First-principles data

transition state of the gas-phase reaction HfCl4 + SiH3OSiOSiH3 → Hf(SiCl(OSiH3)2)Cl3, singlet path, step 2 of 2; second reactant: a molecular model of a twofold Si, which is a silylene; surface modeled: silica
functional: ωB97X-D3(BJ)
imaginary frequency magnitude: 39 cm-1
sum of Hirshfeld charges on the atoms of the first reactant: 0.01 e

the transition state of the gas-phase protolysis Ru(EtCp)(dmpd) + CH3OH → Ru(CH3O)(dmpd) + EtCpH, singlet path; EtCpH: 1-ethylcyclopentadiene, dmpd: 2,4-dimethylpentadienyl
functional: ωB97X-D3(BJ)
imaginary frequency magnitude: 1148 cm-1
sum of Hirshfeld charges on the atoms of the first reactant: 0.10 e

transition state of the gas-phase oxygen transfer OsO4 + CO → OsO3 + CO2, singlet pathway
functional: ωB97X-D3(BJ)
remark: spin-contaminated
imaginary frequency magnitude: 945 cm-1
osmium–carbon interatomic distance for the additional bond joining the reactants: 3.02 Å
Os-C MBO (additional reactant–reactant bond): 0.16
sum of Hirshfeld charges on the atoms of the first reactant: -0.06 e
magnitude of the net spin population on the first reactant's atoms: 0.45

activated complex in the gas-phase protolytic reaction between BCl$_{3}$ and NH$_{3}$ that yields BCl$_{2}$NH$_{2}$ and HCl, singlet pathway
functional: ωB97X-D3(BJ)
imaginary frequency magnitude: 1012 cm-1
sum of Hirshfeld charges on the atoms of the first reactant: -0.27 e

transition state of the gas-phase reaction Si(CH3)2(N(CH3)2)2 + SiH(OSiH3)3 → SiH(CH3)2(N(CH3)2) + Si(OSiH3)3(N(CH3)2), singlet path; second reactant: a molecular model of a hydride; surface modeled: silica
functional: ωB97X-D3(BJ)
imaginary frequency magnitude: 138 cm-1
sum of Hirshfeld charges on the atoms of the first reactant: 0.12 e

transition state of the gas-phase ligand exchange Mo(CH2CHCH2)Cp(CO)2 + AlCl3 → MoCpCl(CO)2 + Al(CH2CHCH2)Cl2, step 1 of the 2-step singlet mechanism
functional: ωB97X-D3(BJ)
imaginary frequency magnitude: 142 cm-1
sum of Hirshfeld charges on the atoms of the first reactant: 0.43 e

transition state of the gas-phase protolysis Pt(MeCp)(CH3)3 + HCOOH → Pt(HCOO)(MeCp)(CH3)2 + CH4, step 1 of the 2-step singlet mechanism
functional: ωB97X-D3(BJ)
imaginary frequency magnitude: 423 cm-1
platinum–hydrogen interatomic distance for the additional bond joining the reactants: 1.89 Å
Pt-H MBO (additional reactant–reactant bond): 0.18
sum of Hirshfeld charges on the atoms of the first reactant: 0.51 e

transition state of the gas-phase reaction Zr(N(CH3)2)4 + cyclo[CH2SiH2CH2SiH2] → Zr(CH2SiH2CH2SiH2N(CH3)2)(N(CH3)2)3, singlet path; second reactant: a molecular model of a carbosilane ring of two Si; surface modeled: a low-k organosilicate
functional: ωB97X-D3(BJ)
remark: another of the model's groups binds in the highest saddle, which may lie too low
imaginary frequency magnitude: 148 cm-1
zirconium–silicon interatomic distance for the additional bond joining the reactants: 2.85 Å
Zr-Si MBO (additional reactant–reactant bond): 0.23
zirconium–hydrogen interatomic distance for the additional bond joining the reactants: 2.32 Å
Zr-H MBO (additional reactant–reactant bond): 0.18
sum of Hirshfeld charges on the atoms of the first reactant: 0.11 e

transition state for gas-phase ligand exchange between SiH$_{2}$Cl$_{2}$ and AlI$_{3}$ to give SiH$_{2}$ClI and AlClI$_{2}$, singlet pathway
functional: ωB97X-D3(BJ)
imaginary frequency magnitude: 144 cm-1
sum of Hirshfeld charges on the atoms of the first reactant: 0.05 e

gas-phase silylation TS for TiI4 + Si2Cl6 → Ti(SiCl3)I3 + SiCl3I, on the singlet potential energy surface
functional: ωB97X-D3(BJ)
imaginary frequency magnitude: 104 cm-1
titanium–chlorine interatomic distance for the additional bond joining the reactants: 2.58 Å
Ti-Cl MBO (additional reactant–reactant bond): 0.43
titanium–silicon interatomic distance for the additional bond joining the reactants: 3.11 Å
Ti-Si MBO (additional reactant–reactant bond): 0.18
sum of Hirshfeld charges on the atoms of the first reactant: 0.05 e

gas-phase transition state leading from HN(CH$_{3}$)$_{2}$ + Si(OCH$_{3}$)(OSiH$_{3}$)$_{3}$ to Si(OH)(OSiH$_{3}$)$_{3}$ + N(CH$_{3}$)$_{3}$, singlet path; second reactant: a molecular model of a methoxy group; surface modeled: silica
functional: ωB97X-D3(BJ)
imaginary frequency magnitude: 683 cm-1
sum of Hirshfeld charges on the atoms of the first reactant: 0.26 e

TS(VOCl$_{3}$ + SiH$_{4}$ → VO(SiH$_{3}$)Cl$_{2}$ + HCl, gas-phase silylation), singlet pathway
functional: ωB97X-D3(BJ)
imaginary frequency magnitude: 501 cm-1
vanadium–hydrogen interatomic distance for the additional bond joining the reactants: 1.96 Å
V-H MBO (additional reactant–reactant bond): 0.17
chlorine–silicon interatomic distance for the additional bond joining the reactants: 2.81 Å
Cl-Si MBO (additional reactant–reactant bond): 0.16
sum of Hirshfeld charges on the atoms of the first reactant: -0.13 e